ScPtP [Pnma] (at the r2SCAN equilibrium geometry, lattice constants ordered b < a < c) was studied in r2SCAN with spin–orbit coupling + Boltzmann transport with a constant relaxation time (remark: the same calculation in r2SCAN missed its lab check on Hall coefficients for a constant mean free path; its Fermi surface is small, so slight doping could change this greatly), where its ordinary Hall effect (OHE) coefficient in a weak a-axis magnetic field at 295 K (negative for electrons) equals 65.4 ×10⁻¹⁰ m³/C, its ordinary Hall coefficient R0 at 295 K in a weak field parallel to b (negative for electron-like carriers) equals 34.9 ×10⁻¹⁰ m³/C, its ordinary Hall resistivity per unit field ρH/B at 295 K for weak B along c (negative for electron-like conduction) equals -54.5 ×10⁻¹⁰ m³/C and its direction-averaged ordinary low-field Hall coefficient RH at 295 K (negative for electrons) equals 15.3 ×10⁻¹⁰ m³/C.
Within rev-vdW-DF2, a single Rh adatom on Si(100)-(2×1), with one Cl on each dimer atom (remark: the same calculation in r2SCAN+rVV10 missed its lab check on barriers; the adatom is metastable, as it's lower once it enters or rearranges the surface; it may sink or react before it hops; it lies within the top layers, so is no ordinary adatom) is found to have an activation energy for adatom hopping along the easiest direction of 0.679 eV.
An O atom (bonded to 1 In and 2 Ga; 2.94 Å from the defect) at an O vacancy holding two H (charge 0; as two H on metals; the missing O was bonded to 1 In and 2 Ga; nearest metals Ga at 2.0 Å, Ga at 2.0 Å, In at 2.4 Å, Zn at 2.9 Å and Zn at 3.0 Å) in non-crystalline InGaZnO4 was studied in DFT (r2SCAN) (remark: not checked against measurements; a learned potential made the glass; with the core hole its sign may differ), where its initial-state contribution to the O 1s binding energy shift from the average over O atoms in the defect-free film equals 0.30 eV and its initial-state O 1s core-level shift (CLS) from the same atom's binding energy in the pristine structure equals -0.13 eV.
wurtzite-type AlN with neodymium substituted on 8.33% of the cation sites (no applied stress, one SQS realization with cell contents Al44Nd4N48, uniformly poled (one domain)) was studied in hybrid DFT (HSE06) (remark: not checked against measurements), where its piezoelectric constant e33 equals 1.55 C/m², its piezoelectric constant e31 equals -0.62 C/m², its piezoelectric constant e15 equals -0.38 C/m² and its thin-film piezoelectric stress constant e31,f (clamped) equals -1.14 C/m².
Within r2SCAN+rVV10, Fe grown pseudomorphically on Rh(110) (2 atomic layers thick) (remark: the slab's magnetism may be an artefact) is found to have a Φ of 3.90 eV, a minimum first-layer–substrate Rh distance of 2.65 Å, an average Bader charge of the first-layer atoms of 0.28 e, an abs(ms) per atom in the topmost layer, Hirshfeld partitioning of 3.29 μ_B and a d-band center (εd) of the topmost layer relative to EF of -1.58 eV.
An F atom (bonded to 2 Al of the surface; one of 2 alike) of reacted NF3 (split into N (on Al and Ni) and 3 × F (on Al)) on clean (110)-oriented NiAl surface (coverage 1.08 × 10¹⁴ cm⁻²) was studied in RPBE ΔSCF on r2SCAN+rVV10 geometries (remark: not checked against measurements; other products may be lower), where its BE(F 1s) + Φ(adsorbate-free surface) − BE(F 1s, F bonded to N in NF3 gas) equals -4.94 eV.
Aluminum-site barium (Ba_Al) in wurtzite aluminum nitride was studied in DD-RSH-CAM, where its shortest Ba–N separation, defect charge -1 equals 2.39 Å and its Ba off-site displacement, q = -1 equals 0.13 Å.
perovskite-structured SmAlO3 (Pnma, cell relaxed at zero pressure, pseudocubic frame with a ≤ b ≤ c) was studied in DFT-PBEsol (remark: the same calculation in PBEsol on the r2SCAN+rVV10 structure missed its lab check), where its a-axis high-frequency permittivity ε∞ equals 4.32, its high-frequency dielectric constant along b equals 4.46 and its high-frequency dielectric constant along c equals 4.46.
Within HSE06 on r2SCAN geometries, a Ga atom (bonded to 4 O; 2.84 Å from the defect) at interstitial H (charge -1; as a hydroxyl; nearest metals Ga at 2.3 Å, Zn at 2.3 Å, In at 2.6 Å, Ga at 2.8 Å and Ga at 3.0 Å) in amorphous InGaZnO_x (In/Ga/Zn molar ratio 1/2/1) (remark: such values missed their lab check; a learned potential made the glass; it may ionize in a larger cell; metals trap two of the electrons, and in HSE06 such forms are almost never as stable as charge +1) is found to have a ⁷¹Ga quadrupole coupling constant (C_Q) of -18.9 MHz.
C bound to a monovacancy in tungsten (W) [Im-3m] (C at a site neighboring 5 W) was studied in RPBE on rescaled r2SCAN geometries (remark: not checked against measurements), where its vacancy trapping energy of interstitial carbon neglecting zero-point energy (positive when trapping is favorable) equals 1.98 eV and its C–vacancy binding energy (relative to interstitial C, positive for attraction, with r2SCAN ZPE correction) equals 2.00 eV.
Within rev-vdW-DF2, the reaction Ni(cyclo[CCHCHCHCH])(Cp)* → Ni(Cp)* + cyclo[CCHCHCHCH]* on Ni(111) (remark: this method puts whole depositions too far uphill) is found to have a reaction energy at infinite separation of the adsorbed species of 0.74 eV.
Within DFT-PBEsol, magnesium-doped HfO2, antipolar orthorhombic phase (Pbca), 3.12% of cation sites doped, 1.56% of oxygen sites vacant as compensation (zero external stress, random alloy modelled by one Hf31MgO63 SQS) (remark: not checked against measurements) is found to have a relative energy (polar Pca2_1 phase = 0) of -13.5 meV per formula unit.